Within r²SCAN+rVV10, Pm-3m YB6(111) on P-3m1 HfSe2(0001) (remark: this method failed a lab check: work of separation) is found to have a work of separation of 0.40 J/m^2.
Pm-3m Fe4N(110) on P-3m1 BaMg2P2(0001) was studied in r²SCAN+rVV10 (remark: this method failed a lab check: work of separation), where its work of separation equals 2.27 J/m^2.
the TaB₂ (101̄2)/MgF₂ (110) interface was studied in r²SCAN+rVV10 with HSE06 band edges (remark: this method failed a lab check: a barrier's change between two metals on one substrate), where its electron Schottky barrier equals 3.11 eV and its hole Schottky barrier equals 6.52 eV.
Within HSE06 with spin–orbit coupling, the Ga₀.₉₃₇₅In₀.₀₆₂₅P/Ga₀.₆₈₇₅Al₀.₃₁₂₅P heterojunction, coherently strained to (001)-oriented Al₀.₇₅Ga₀.₂₅P is found to have a conduction band lineup (Ga0.6875Al0.3125P measured from Ga0.9375In0.0625P) of -0.186 eV, a valence band lineup (Ga0.9375In0.0625P measured from Ga0.6875Al0.3125P) of 0.193 eV, a calculated band gap E_g of Ga0.9375In0.0625P of 2.204 eV and a calculated band gap E_g of Ga0.6875Al0.3125P of 2.211 eV.